Relaxed structures from a DFT study of C on Al's site in Al7BN8 (Cm)

They can include metastable forms and reference structures, such as a clean host or a free molecule. Learned potentials proposed many of the starting structures, and made any amorphous part.

A periodic cell (Al41B6CN48, charge -2, atomic moments summing to 0.4 μB), relaxed in r2SCAN with forces of up to 0.25 eV/Å left:
96
Lattice="9.7657 0 0.0055 4.8829 -9.1373 0.0027 -0.0177 0 -10.5579" pbc="T T T"
Al 9.835 -9.08 -10.497
N 3.273 -6.153 -10.491
Al 5.257 -6.137 -10.506
Al 9.858 -3.086 -10.542
Al 4.887 -3.042 -10.546
N 7.991 -2.978 -10.536
Al 9.718 -0.02 -10.489
N 7.894 -9.015 -10.348
Al 7.387 -4.505 -9.667
N 10.347 -1.562 -9.652
Al 2.44 -1.545 -9.663
N 5.79 -7.739 -9.579
N 10.41 -7.566 -9.645
Al 12.298 -7.642 -9.615
Al 2.523 -4.652 -9.628
N 10.391 -4.616 -9.63
N 5.504 -4.525 -9.613
N 5.469 -1.508 -9.642
Al 7.374 -1.474 -9.636
C 7.112 -8.363 -9.207
N 7.883 -7.746 -8.027
Al 4.858 -7.657 -7.891
Al 9.832 -7.615 -7.897
Al 9.823 -4.546 -7.857
Al 9.72 -1.527 -7.896
N 3.025 -1.439 -7.872
N 3.018 -4.655 -7.77
Al 4.934 -4.586 -7.85
N 7.905 -4.463 -7.812
N 7.831 -1.744 -7.764
Al 4.939 -1.499 -7.85
B 2.218 -0.043 -7.789
N 12.741 -7.363 -7.736
Al 7.348 -6.134 -7.063
N 0.81 -0.027 -7.09
N 10.387 -9.114 -6.967
Al 12.27 -9.125 -7.04
N 5.51 -6.135 -7.027
N 10.55 -6.071 -7.009
B 12.206 -6.045 -6.975
N 5.662 -3.056 -7.004
B 7.317 -3.067 -6.996
Al 2.473 -3.002 -6.953
N 10.395 -3.015 -6.999
N 12.759 -6.055 -5.382
N 7.869 -3.057 -5.42
N 12.957 -9.13 -5.303
Al 4.889 -6.094 -5.289
N 8.005 -6.121 -5.311
Al 9.891 -6.091 -5.257
Al 9.767 -3.038 -5.271
Al 0.237 -0.003 -5.287
Al 9.748 -9.126 -5.196
N 3.124 -3.01 -5.211
Al 5.005 -3.031 -5.24
N 7.974 -9.131 -4.896
Al 12.302 -7.637 -4.392
N 5.5 -4.594 -4.368
Al 7.387 -4.595 -4.411
N 10.393 -4.54 -4.362
Al 7.417 -1.482 -4.397
N 5.503 -7.576 -4.349
Al 7.398 -7.563 -4.275
N 10.437 -7.603 -4.346
Al 2.505 -4.529 -4.346
N 10.383 -1.555 -4.324
N 5.548 -1.512 -4.337
Al 2.511 -1.539 -4.226
Al 4.953 -7.611 -2.573
Al 9.861 -7.568 -2.576
Al 4.98 -4.554 -2.573
N 7.956 -4.602 -2.612
Al 9.857 -4.566 -2.579
Al 4.957 -1.518 -2.564
N 12.81 -7.727 -2.544
N 3.063 -4.439 -2.502
Al 9.842 -1.489 -2.549
N 7.926 -1.368 -2.546
N 7.946 -7.392 -2.446
N 3.039 -1.646 -2.365
B 12.23 -9.125 -1.752
N 5.728 -6.079 -1.757
N 5.537 -9.108 -1.674
N 10.541 -9.115 -1.723
N 10.476 -6.069 -1.693
Al 12.325 -6.1 -1.654
B 7.391 -6.048 -1.676
B 2.479 -3.032 -1.663
N 5.558 -3.037 -1.709
Al 7.402 -3.02 -1.722
N 10.6 -3.039 -1.721
Al 7.372 -9.024 -1.612
N 12.736 -9.122 -0.238
N 7.879 -5.881 -0.242
N 3.001 -3.078 -0.101
Al 9.697 -6.096 -0.001

A periodic cell (Al41B6CN48, charge -2, atomic moments summing to 0.4 μB), relaxed in r2SCAN with forces of up to 0.30 eV/Å left:
96
Lattice="9.7657 0 0.0055 4.8829 -9.1373 0.0027 -0.0177 0 -10.5579" pbc="T T T"
Al 9.839 -9.056 -10.508
Al 14.59 -9.125 -10.471
N 7.902 -8.914 -10.487
C 7.106 -7.607 -10.513
Al 4.973 -6.078 -10.534
Al 9.757 -6.133 -10.516
N 12.883 -6.088 -10.499
N 7.999 -3.074 -10.531
Al 9.894 -3.053 -10.532
Al 4.871 -3.022 -10.544
N 5.794 -7.609 -9.796
Al 7.373 -1.533 -9.653
N 10.414 -7.585 -9.585
Al 12.299 -7.619 -9.584
Al 2.484 -4.571 -9.619
Al 7.364 -4.594 -9.625
N 10.363 -4.603 -9.631
N 5.484 -4.542 -9.641
N 5.459 -1.499 -9.65
N 10.392 -1.515 -9.64
Al 2.479 -1.371 -9.57
Al 5.056 -7.696 -7.962
Al 9.8 -1.469 -7.876
Al 9.798 -7.637 -7.817
N 12.828 -7.387 -7.756
N 3.033 -4.662 -7.784
Al 4.952 -4.599 -7.848
N 7.917 -4.478 -7.803
Al 9.828 -4.548 -7.844
N 7.886 -1.693 -7.812
Al 4.973 -1.504 -7.843
N 3.075 -1.394 -7.767
N 7.992 -7.798 -7.525
Al 12.33 -9.11 -7.02
Al 7.403 -6.151 -6.972
N 5.551 -6.132 -7.033
N 10.588 -6.073 -7.002
B 12.231 -6.066 -6.981
N 5.692 -3.06 -7.024
Al 2.494 -3.015 -6.97
B 7.342 -3.037 -7.013
N 10.413 -3.011 -7.008
N 0.877 -0.014 -6.972
N 5.598 -0.009 -6.978
B 7.397 -9.076 -6.93
N 7.859 -3.015 -5.49
N 12.775 -6.083 -5.384
N 12.918 -9.129 -5.259
Al 4.902 -6.114 -5.305
Al 9.889 -6.079 -5.252
Al 9.761 -3.057 -5.277
Al 5.016 -3.044 -5.257
Al 0.147 -0.004 -5.253
N 2.998 -0.03 -5.272
Al 4.887 0 -5.269
N 8.01 -6.055 -5.205
N 3.143 -3.035 -5.238
Al 12.255 -7.634 -4.383
N 5.505 -4.602 -4.368
Al 2.546 -4.545 -4.355
Al 7.398 -4.514 -4.402
N 10.458 -4.547 -4.385
Al 7.39 -1.495 -4.379
N 5.492 -7.595 -4.335
Al 7.379 -7.57 -4.338
N 10.374 -7.629 -4.348
Al 2.484 -1.571 -4.318
N 10.359 -1.563 -4.327
N 5.509 -1.506 -4.345
N 8.103 -4.183 -2.789
Al 4.885 -7.676 -2.576
Al 9.815 -7.583 -2.572
Al 5.037 -4.59 -2.566
Al 9.86 -4.504 -2.618
Al 4.96 -1.528 -2.566
Al 9.78 -1.545 -2.558
N 12.754 -7.706 -2.53
N 7.91 -7.581 -2.509
N 3.087 -4.455 -2.49
N 3.046 -1.67 -2.472
N 7.867 -1.286 -2.512
N 10.534 -9.109 -1.721
B 12.195 -9.113 -1.737
N 5.683 -6.182 -1.711
N 10.387 -6.055 -1.705
Al 12.248 -6.076 -1.683
B 2.479 -3.015 -1.683
N 5.551 -3.043 -1.699
Al 7.397 -2.955 -1.724
N 10.646 -3.031 -1.71
N 0.601 -0.041 -1.697
Al 2.439 -0.045 -1.699
B 7.106 -6.798 -1.365
N 12.715 -9.129 -0.185
N 3.001 -2.981 -0.075
N 7.867 -6.263 -0.017

A periodic cell (Al41B6CN48, charge -5), relaxed in r2SCAN with forces of up to 0.15 eV/Å left:
96
Lattice="9.7657 0 0.0055 4.8829 -9.1373 0.0027 -0.0177 0 -10.5579" pbc="T T T"
Al 4.981 -6.129 -10.527
Al 4.862 -3.089 -10.524
N 7.985 -3.102 -10.519
Al 9.847 -3.14 -10.525
Al 5.036 -0.015 -10.524
Al 9.55 -6.312 -10.386
N 4.933 -7.705 -9.665
N 10.682 -7.685 -9.707
Al 7.348 -1.593 -9.672
N 10.369 -1.577 -9.651
Al 2.496 -1.477 -9.724
Al 12.604 -7.613 -9.643
Al 7.4 -4.718 -9.608
N 10.289 -4.683 -9.602
N 5.502 -4.592 -9.63
Al 12.178 -4.646 -9.622
N 5.49 -1.596 -9.616
C 8.292 -6.952 -8.345
Al 10.048 -7.52 -7.965
N 7.238 -7.948 -7.931
Al 5.295 -7.641 -7.893
Al 4.952 -4.553 -7.865
Al 9.731 -1.634 -7.899
Al 4.909 -1.451 -7.859
N 2.979 -1.444 -7.861
N 3.056 -4.664 -7.81
Al 9.742 -4.638 -7.829
N 7.856 -1.56 -7.834
N 12.83 -7.432 -7.684
N 7.853 -4.223 -7.745
B 2.177 -0.127 -7.516
N 10.374 -9.087 -6.959
Al 12.261 -9.063 -6.967
B 12.276 -6.112 -6.969
N 5.557 -6.02 -6.977
Al 7.417 -5.964 -7.028
N 10.706 -6.05 -6.965
Al 2.462 -3.066 -6.994
N 10.388 -3.098 -6.999
N 5.636 -2.98 -7.017
B 7.322 -2.955 -7.032
N 0.692 -0.199 -7.022
N 7.843 -2.967 -5.49
Al 4.91 -6.099 -5.287
Al 9.902 -6.107 -5.272
N 12.806 -6.087 -5.345
Al 9.741 -3.083 -5.269
N 3.12 -3.045 -5.261
Al 4.995 -3.03 -5.26
Al 0.136 -0.05 -5.266
Al 9.735 -9.127 -5.204
N 8.011 -6.069 -5.238
N 8.01 0 -5.227
N 3.074 -0.019 -4.919
N 5.485 -7.616 -4.374
Al 2.527 -4.556 -4.362
N 5.504 -4.584 -4.362
N 10.444 -4.57 -4.384
Al 7.392 -4.503 -4.444
Al 7.373 -7.57 -4.31
N 10.406 -7.616 -4.323
Al 12.275 -7.632 -4.34
Al 2.486 -1.586 -4.282
N 10.354 -1.599 -4.331
N 5.521 -1.525 -4.331
Al 7.384 -1.504 -4.345
N 8.108 -4.16 -2.853
Al 4.92 -7.692 -2.594
Al 4.986 -4.602 -2.571
Al 9.84 -4.568 -2.599
Al 4.939 -1.561 -2.555
Al 9.812 -1.585 -2.558
N 12.8 -7.729 -2.509
Al 9.813 -7.603 -2.543
N 7.867 -7.509 -2.469
N 3.064 -4.493 -2.528
N 3.033 -1.772 -2.483
N 7.906 -1.333 -2.509
N 5.668 -6.184 -1.753
N 5.704 -0.022 -1.761
N 10.36 -6.095 -1.676
Al 12.198 -6.104 -1.68
B 2.472 -3.073 -1.68
N 5.543 -3.081 -1.691
N 10.624 -3.083 -1.699
Al 7.398 -3.003 -1.705
N 0.677 -0.059 -1.75
Al 2.528 -0.067 -1.678
B 7.341 -0.051 -1.717
B 7.204 -6.459 -1.533
N 7.822 -5.93 -0.416
N 7.878 -0.124 -0.204
N 2.976 -3.114 -0.097
N 3.256 -0.132 -0.07
N 12.894 -6.015 -0.02
Al 9.762 -0.088 -0.028

A periodic cell (Al104B15CN120, charge -3), relaxed in r2SCAN with forces of up to 0.13 eV/Å left:
240
Lattice="9.7746 -9.1373 5.2844 -9.7746 -9.1373 -5.2844 4.8652 -9.1373 -10.5552" pbc="T T T"
C -1.555 -16.404 -13.244
Al 0.07 -22.847 -13.138
N -1.876 -19.76 -13.058
Al 0.046 -19.776 -13.142
Al -4.527 -16.811 -13.086
Al 0.038 -13.674 -13.148
N -2.552 -17.167 -12.93
N 0.825 -21.314 -12.298
N 0.678 -18.276 -12.279
N 0.891 -15.163 -12.284
N -4.247 -15.143 -12.262
Al -2.429 -14.96 -12.312
B -2.609 -18.519 -12.23
N 2.979 -21.292 -10.685
N 2.994 -15.225 -10.678
N -1.913 -12.15 -10.661
N 3.103 -24.284 -10.57
N -1.941 -18.331 -10.646
Al -0.039 -18.274 -10.585
Al -4.907 -15.216 -10.568
N -1.764 -15.196 -10.578
Al 0.112 -15.219 -10.568
Al -0.02 -12.171 -10.565
Al 4.99 -24.395 -10.486
Al 0.123 -21.31 -10.544
N 3.137 -18.259 -10.531
N 3.13 -12.201 -10.55
Al 2.48 -22.848 -9.65
N 0.593 -16.77 -9.66
Al 2.481 -16.772 -9.655
N -4.291 -16.733 -9.657
Al -2.411 -16.719 -9.706
Al 2.486 -13.68 -9.656
Al 2.472 -10.698 -9.683
N 4.955 -25.956 -9.588
N 5.498 -22.818 -9.637
N 0.611 -19.758 -9.646
N 5.49 -19.811 -9.633
Al 2.49 -19.75 -9.65
N 5.498 -16.723 -9.628
N -4.274 -13.717 -9.635
Al -2.393 -13.716 -9.648
N 0.603 -13.679 -9.65
N 5.5 -13.744 -9.636
N 0.598 -10.686 -9.646
N 5.479 -10.668 -9.621
Al 4.919 -22.821 -7.874
Al 0.076 -19.798 -7.866
Al 4.948 -19.759 -7.855
Al 9.834 -19.79 -7.858
Al 4.953 -16.76 -7.853
Al 0.059 -16.729 -7.877
Al 9.85 -16.731 -7.857
Al -4.809 -13.674 -7.859
Al 0.071 -13.712 -7.869
Al 4.947 -13.736 -7.862
Al 4.877 -10.768 -7.866
Al 0.078 -10.637 -7.866
N 3.032 -22.91 -7.826
N 7.908 -22.5 -7.803
N 7.92 -19.842 -7.798
N 3.03 -19.64 -7.798
N 3.032 -16.87 -7.806
N -1.856 -16.612 -7.833
N 7.932 -16.609 -7.795
N 7.93 -13.858 -7.794
N -1.847 -13.823 -7.806
N 3.034 -13.609 -7.835
N -6.731 -10.808 -7.827
N 2.986 -10.788 -7.843
Al -4.815 -10.646 -7.843
N -1.837 -10.526 -7.804
N 3.036 -7.445 -7.667
N 0.664 -21.302 -6.993
Al 2.506 -21.304 -6.987
N 5.686 -21.274 -7.02
N 10.427 -21.304 -6.996
B 7.342 -21.242 -7.046
N 0.818 -18.257 -7.024
B 2.452 -18.259 -7.007
N 5.544 -18.257 -6.979
N 10.58 -18.267 -7.025
Al 7.392 -18.235 -6.959
N 5.715 -15.251 -7.011
N -4.058 -15.215 -7.023
B -2.43 -15.216 -7.015
N 0.656 -15.227 -7
Al 2.5 -15.225 -6.983
B 7.371 -15.242 -7
N 10.435 -15.22 -7.005
B -7.298 -12.179 -6.998
N -4.22 -12.167 -6.99
Al -2.379 -12.167 -6.985
N 0.796 -12.182 -7.027
N 5.526 -12.249 -6.993
Al 7.362 -12.239 -6.97
B 2.44 -12.13 -7.02
N -4.028 -9.121 -7.017
B -2.415 -9.129 -7.004
N 0.68 -9.143 -6.994
Al 2.529 -9.115 -6.967
N 5.548 -9.381 -6.89
N 12.721 -18.34 -5.466
N 2.968 -12.139 -5.522
N 2.979 -18.252 -5.389
N -1.897 -15.222 -5.411
N 7.918 -15.248 -5.4
N -6.79 -12.201 -5.4
N -1.851 -9.151 -5.413
N 2.976 -6.076 -5.355
N 3.144 -21.305 -5.261
Al 5.024 -21.301 -5.258
Al 0.135 -18.267 -5.264
Al 4.88 -18.261 -5.262
Al 9.839 -15.255 -5.259
Al 0.002 -15.224 -5.278
N 3.144 -15.211 -5.253
Al 5.032 -15.224 -5.25
Al -4.894 -12.151 -5.272
N -1.74 -12.18 -5.262
Al 0.132 -12.186 -5.258
Al 4.871 -12.21 -5.268
N 8.026 -12.184 -5.252
N -6.573 -9.234 -5.294
Al 0.037 -9.146 -5.282
Al 0.149 -6.077 -5.263
N 8.047 -18.252 -5.241
Al 9.953 -18.239 -5.239
Al 4.941 -9.188 -5.187
Al -4.789 -9.125 -5.249
N 3.087 -9.144 -5.207
N 0.621 -19.814 -4.368
Al 2.502 -19.82 -4.364
Al 7.392 -19.741 -4.357
Al -2.38 -16.776 -4.373
N 0.612 -16.722 -4.355
N -4.259 -13.667 -4.364
Al -2.375 -13.664 -4.366
N 0.633 -13.735 -4.363
N 5.588 -13.695 -4.402
Al 7.438 -13.695 -4.373
N 10.376 -13.712 -4.353
Al 2.521 -13.646 -4.441
Al -2.372 -10.683 -4.37
Al -7.273 -10.579 -4.364
N -4.155 -7.576 -4.448
Al -2.316 -7.586 -4.424
N 0.611 -7.63 -4.353
N 0.632 -4.53 -4.356
Al 2.51 -4.519 -4.359
N 5.504 -19.756 -4.345
N 5.501 -16.771 -4.34
Al 7.399 -16.771 -4.348
Al 2.491 -16.692 -4.338
N 10.505 -16.724 -4.346
Al 12.593 -16.713 -4.313
N -4.235 -10.679 -4.344
N 0.626 -10.651 -4.346
Al 2.505 -10.655 -4.336
N 5.47 -10.727 -4.301
Al 7.357 -10.723 -4.33
Al 2.492 -7.632 -4.346
N 3.245 -13.255 -2.854
Al -4.543 -7.572 -2.65
Al 0.057 -16.801 -2.574
Al 9.909 -16.757 -2.594
Al 4.966 -16.721 -2.552
Al 0.143 -13.718 -2.563
Al 9.865 -13.689 -2.569
Al 5 -13.631 -2.634
Al 0.09 -10.676 -2.572
Al 0.072 -7.597 -2.579
Al 4.965 -7.611 -2.583
Al 0.092 -4.573 -2.585
N -1.841 -16.869 -2.539
N 7.962 -16.863 -2.519
N 3.023 -16.653 -2.478
N -1.802 -13.576 -2.535
N 7.954 -13.574 -2.518
N -1.816 -10.785 -2.526
N 7.944 -10.775 -2.506
Al 4.935 -10.662 -2.539
N 3.024 -10.395 -2.473
N 3.051 -7.691 -2.514
N -1.841 -7.494 -2.539
N -1.817 -4.685 -2.533
N 3.053 -4.434 -2.516
N 0.668 -18.301 -1.721
N 0.833 -15.304 -1.705
B 12.234 -15.305 -1.692
Al -2.367 -15.217 -1.715
N 5.546 -15.18 -1.749
Al 7.392 -15.214 -1.712
N 10.601 -15.217 -1.721
B -2.403 -12.174 -1.722
N 0.685 -12.184 -1.705
N 5.772 -12.156 -1.704
B 7.355 -12.162 -1.692
Al 2.532 -12.078 -1.721
Al -2.349 -9.15 -1.706
N 0.815 -9.119 -1.735
B 2.478 -9.107 -1.734
N 5.55 -9.123 -1.714
Al 7.39 -9.124 -1.715
N 0.67 -6.086 -1.716
Al 2.513 -6.069 -1.697
B -2.4 -6.034 -1.712
N 0.834 -3.05 -1.739
Al -2.373 -3.043 -1.719
Al 2.515 -18.322 -1.634
B 2.355 -15.59 -1.471
N 2.996 -15.094 -0.3
N 7.888 -12.182 -0.103
N 2.993 -9.107 -0.097
Al 4.83 -15.259 -0.029
N 8.056 -15.203 0.009
Al 0.017 -12.187 0.004
Al 5.015 -12.188 0.023
Al 9.78 -12.178 0.007
N 3.146 -12.143 0.018
Al 0.147 -9.128 0.022
Al 4.89 -9.127 0.004
N 8.031 -9.127 0.013
Al 0.018 -6.093 0.002
N 3.152 -6.085 0.028
Al 5.028 -6.077 0.023
Al 0.149 -3.058 0.019
Al 0.001 -0.038 0
Al 2.51 -13.693 0.861
N 5.482 -13.746 0.918
Al 7.371 -13.745 0.91
Al 2.51 -10.668 0.918
N 5.512 -10.629 0.918
Al 7.391 -10.625 0.904
Al 2.515 -7.57 0.923
N 5.515 -7.628 0.915
Al 2.514 -4.593 0.916
Al 9.856 -10.659 2.698
N 7.939 -10.553 2.731
B 7.341 -9.16 3.583

A periodic cell (Al104B15CN120, charge -2, atomic moments summing to 0.6 μB), relaxed in r2SCAN with forces of up to 0.25 eV/Å left:
240
Lattice="9.7746 -9.1373 5.2844 -9.7746 -9.1373 -5.2844 4.8652 -9.1373 -10.5552" pbc="T T T"
C -1.484 -16.363 -13.308
Al 0.042 -13.652 -13.156
Al 0.069 -22.844 -13.138
Al 0.046 -19.768 -13.142
Al -4.79 -16.779 -13.084
N -1.885 -19.747 -13.04
N -2.254 -17.21 -12.865
N 0.821 -21.306 -12.297
N 0.656 -18.243 -12.291
N -4.242 -15.197 -12.268
N 0.891 -15.123 -12.267
Al -2.437 -14.972 -12.266
B -2.57 -18.512 -12.184
N 2.977 -21.292 -10.682
N 2.991 -15.21 -10.685
N -1.912 -12.16 -10.663
N 3.104 -24.293 -10.566
N -1.945 -18.336 -10.631
Al -0.033 -18.269 -10.579
Al -4.907 -15.22 -10.555
N -1.765 -15.204 -10.562
Al 0.113 -15.21 -10.55
Al -0.019 -12.166 -10.562
Al 0.126 -21.309 -10.541
N 3.131 -18.257 -10.535
N 3.129 -12.192 -10.547
Al 4.871 -9.163 -10.55
N 0.594 -16.764 -9.659
Al 2.482 -16.768 -9.657
Al -2.414 -16.721 -9.677
Al 2.476 -10.69 -9.679
N 5.022 -25.95 -9.582
Al 2.484 -22.85 -9.649
N 5.492 -22.816 -9.637
N 0.612 -19.752 -9.647
Al 2.492 -19.75 -9.646
N 5.486 -19.81 -9.631
N -4.292 -16.729 -9.645
N 5.489 -16.72 -9.629
N -4.273 -13.721 -9.637
Al -2.391 -13.714 -9.634
N 0.603 -13.671 -9.642
Al 2.488 -13.666 -9.646
N 5.497 -13.738 -9.633
N 0.601 -10.681 -9.645
N 5.478 -10.66 -9.621
Al 4.93 -22.834 -7.873
Al 0.079 -19.798 -7.863
Al 4.948 -19.765 -7.853
Al 9.832 -19.785 -7.858
Al 4.953 -16.758 -7.85
Al 0.063 -16.728 -7.871
Al 9.845 -16.727 -7.858
Al -4.814 -13.675 -7.855
Al 0.074 -13.708 -7.86
Al 4.948 -13.721 -7.857
Al 4.897 -10.733 -7.864
Al 0.072 -10.639 -7.869
N 3.041 -22.922 -7.817
N 7.906 -22.55 -7.816
N 7.911 -19.87 -7.794
N 3.031 -19.643 -7.797
N 3.031 -16.869 -7.809
N -1.851 -16.616 -7.827
N 7.927 -16.614 -7.796
N 7.926 -13.852 -7.793
N -1.846 -13.825 -7.798
N 3.036 -13.607 -7.83
N -6.733 -10.805 -7.823
N 2.996 -10.78 -7.836
Al -4.817 -10.649 -7.847
N -1.839 -10.531 -7.809
N 3.023 -7.46 -7.682
N 0.667 -21.304 -6.994
Al 2.507 -21.305 -6.986
N 5.697 -21.291 -7.019
N 10.425 -21.294 -6.993
B 7.334 -21.248 -7.049
N 0.819 -18.257 -7.023
B 2.451 -18.256 -7.005
N 5.542 -18.261 -6.98
N 10.577 -18.263 -7.025
Al 7.388 -18.243 -6.963
N -4.06 -15.213 -7.021
B -2.43 -15.211 -7.004
N 0.657 -15.224 -6.998
Al 2.501 -15.225 -6.98
N 5.716 -15.243 -7.01
B 7.363 -15.241 -6.998
N 10.434 -15.217 -7.004
B -7.302 -12.174 -6.999
N -4.222 -12.168 -6.99
Al -2.382 -12.167 -6.981
N 0.806 -12.174 -7.026
N 5.525 -12.221 -6.99
Al 7.362 -12.24 -6.963
B 2.438 -12.125 -7.013
N -4.03 -9.125 -7.024
B -2.413 -9.141 -7.012
N 0.668 -9.14 -6.999
Al 2.503 -9.133 -6.963
N 5.582 -9.28 -6.93
N 12.721 -18.326 -5.459
N 2.968 -12.134 -5.513
N 2.977 -18.25 -5.386
N -1.899 -15.222 -5.408
N 7.915 -15.249 -5.4
N -6.792 -12.198 -5.397
N -1.848 -9.164 -5.43
N 2.973 -6.079 -5.367
N 3.145 -21.306 -5.26
Al 5.023 -21.302 -5.256
Al 0.136 -18.266 -5.262
Al 4.877 -18.261 -5.262
Al 0.003 -15.223 -5.275
N 3.143 -15.21 -5.251
Al 9.831 -15.248 -5.262
Al -4.896 -12.151 -5.271
N -1.739 -12.18 -5.262
Al 0.133 -12.184 -5.257
Al 4.868 -12.207 -5.268
N -6.57 -9.226 -5.282
Al 0.033 -9.152 -5.285
Al -4.785 -9.126 -5.258
Al 0.151 -6.073 -5.264
N 8.044 -18.255 -5.245
Al 9.944 -18.241 -5.244
Al 5.029 -15.222 -5.248
N 8.029 -12.186 -5.248
Al 4.954 -9.172 -5.198
N 3.095 -9.14 -5.217
N -4.135 -7.571 -4.476
Al -2.295 -7.596 -4.462
N 0.62 -19.814 -4.366
Al 2.501 -19.817 -4.363
Al 7.389 -19.744 -4.361
Al -2.383 -16.777 -4.372
Al 7.393 -16.773 -4.351
N 0.61 -16.722 -4.353
N -4.259 -13.665 -4.363
Al -2.374 -13.664 -4.365
N 0.631 -13.732 -4.364
N 5.585 -13.689 -4.405
Al 7.436 -13.697 -4.372
N 10.382 -13.713 -4.353
Al 2.52 -13.647 -4.437
Al -2.372 -10.686 -4.371
Al -7.276 -10.577 -4.366
N 0.605 -7.632 -4.359
N 0.63 -4.529 -4.356
Al 2.507 -4.517 -4.359
N 5.504 -19.758 -4.35
N 5.499 -16.771 -4.343
Al 2.49 -16.689 -4.333
N 10.495 -16.723 -4.347
Al 12.516 -16.715 -4.341
N -4.236 -10.676 -4.343
N 5.47 -10.715 -4.316
Al 7.357 -10.735 -4.318
N 0.626 -10.648 -4.346
Al 2.505 -10.65 -4.336
Al 2.486 -7.636 -4.345
N 3.233 -13.279 -2.838
Al -4.391 -7.521 -2.674
Al 0.058 -16.8 -2.573
Al 9.893 -16.756 -2.594
Al 4.966 -16.721 -2.554
Al 0.146 -13.717 -2.564
Al 9.864 -13.688 -2.572
Al 4.996 -13.629 -2.636
Al 0.091 -10.675 -2.571
Al 0.054 -7.601 -2.586
Al 4.959 -7.611 -2.573
N -1.868 -7.525 -2.569
Al 0.094 -4.569 -2.583
N -1.846 -16.874 -2.534
N 7.96 -16.862 -2.522
N 3.022 -16.648 -2.471
N -1.801 -13.58 -2.535
N 7.957 -13.573 -2.521
N -1.822 -10.795 -2.521
N 7.945 -10.777 -2.5
Al 4.933 -10.654 -2.546
N 3.023 -10.396 -2.482
N 3.043 -7.696 -2.511
N -1.819 -4.679 -2.522
N 3.048 -4.437 -2.517
N 5.549 -15.176 -1.756
N 0.667 -18.298 -1.715
N 0.834 -15.303 -1.702
B 12.216 -15.284 -1.678
Al -2.367 -15.215 -1.716
Al 7.391 -15.209 -1.718
N 10.608 -15.219 -1.723
B -2.403 -12.17 -1.724
N 0.682 -12.181 -1.705
B 7.358 -12.155 -1.692
Al 2.531 -12.075 -1.726
N 5.77 -12.149 -1.711
Al -2.355 -9.166 -1.707
N 0.815 -9.115 -1.736
B 2.467 -9.096 -1.733
N 5.55 -9.123 -1.713
Al 7.39 -9.125 -1.708
N 0.657 -6.091 -1.72
Al 2.504 -6.072 -1.697
B -2.402 -5.966 -1.676
Al -2.373 -3.027 -1.715
N 0.831 -3.048 -1.737
Al 2.515 -18.317 -1.626
B 2.357 -15.587 -1.47
N 2.995 -15.101 -0.283
N 7.886 -12.179 -0.103
N 2.988 -9.104 -0.1
Al 4.832 -15.253 -0.042
N 8.063 -15.197 0.001
Al 0.013 -12.183 0.003
Al 5.017 -12.183 0.017
Al 9.779 -12.174 0.006
N 3.147 -12.138 0.016
Al 0.145 -9.128 0.021
Al 4.886 -9.126 0.005
N 8.031 -9.127 0.017
Al 0.02 -6.086 0.004
N 3.145 -6.083 0.026
Al 5.024 -6.074 0.026
Al 0.149 -3.051 0.022
Al 0.128 -15.26 0.069
Al 2.501 -13.682 0.841
N 5.487 -13.744 0.915
Al 7.374 -13.743 0.907
Al 2.506 -10.667 0.913
N 5.509 -10.627 0.919
Al 7.39 -10.623 0.908
Al 2.508 -7.568 0.922
N 5.512 -7.626 0.916
Al 2.512 -4.591 0.916
Al 9.858 -10.654 2.7
N 7.94 -10.546 2.734
B 7.343 -9.146 3.575
